- HCOO adsorbed on Ru(10-15) precovered with 1.2 chd per nm², 1.69 nm² cell, chd: 1,3-cyclohexadiene: optB88-vdW//rev-vdW-DF2 (remark: the same calculation in rev-vdW-DF2 missed its lab check on clean surfaces; the clean surface's cell may differ in width) coverage-induced change in adsorption energy from the clean surface (positive if weaker) 0.13 eV